HSE06 on r2SCAN geometries run on Pb-doped β-Ga₂O₃ (C2/m, 8.33% of Ga sites substituted, 3.2×10²¹ cm⁻³), periodic neutral impurity centers of C_1h symmetry, 6 O in the first coordination shell, pristine r2SCAN lattice vectors, non-SOC calculation (remark: not checked against measurements) finished: calculated mean energy of the minority-spin Pb s level in the gap (above the valence band edge) = 4.09 eV, calculated bottom of the minority-spin Pb s level in the gap (above the valence band edge) = 3.76 eV, calculated top of the minority-spin Pb s level in the gap (above the valence band edge) = 4.25 eV, filling of the minority-spin Pb s level in the gap = 0.0 %, share on Pb of the minority-spin Pb s level in the gap = 41 %